| crystal | system | theory | spin population summed over all Cl atoms [electrons] | spin population summed over all Ga atoms [electrons] | spin population summed over all N atoms [electrons] | spin population summed over all O atoms [electrons] |
|---|---|---|---|---|---|---|
| monoclinic Ga2O3 | defect pair of a Cl substitutional on O and a N substitutional on O (ClO–NO), charge +1, spin 1/2, on the O site with 3 Ga at a mean 1.91 Å and the O site with 3 Ga at a mean 1.87 Å, about C1 symmetry | DD-PBE0 on HSE06 geometries | 0.01 | -0.01 | 0.89 | 0.12 |